Computed values

Task: estimate the DFT (r2SCAN) result for Mg2NbIn4 (space group I4/mmm, no. 139).
Answer: colour CIELAB (L*) 76, colour CIELAB (a*) -1, colour CIELAB (b*) -8 and colour CIELAB (C*) 8

Task: estimate the DFT (r2SCAN) result for Ca3Pt4As4 (space group Pmmm).
Answer: bulk modulus 99 GPa